Calculated properties

According to r2SCAN+rVV10, the band of the S-H stretch of weakly hydrogen-bonded SH2 bonded to Zn (the highest in wavenumber of 4 such; one mode per cell) on zinc-blende ZnS(110), with one H2S for each top Zn, a third of them split into SH and H (1.2 nm² cell) (remark: rough for a hydrogen-bonded group) has an anharmonic wavenumber (Morse estimate) of 2305 cm-1.
According to finite-field PBEsol, those unreacted O-H bonds that were held in place (5 per cell) around the step O-HfCl3* + H2Se → O-HfCl2(SeH)* + HCl (earlier: HfCl4 binds at O-H and loses Cl as HCl) on hydroxylated α-cristobalite SiO2(101) (single silanols, 4.9 OH/nm²) (cell area 1.6 nm²) (remark: not checked against measurements; the product may have lower forms; each bond is taken as a local mode) has a summed infrared intensity of their stretches (after the step, field normal to the surface) of 176 km/mol.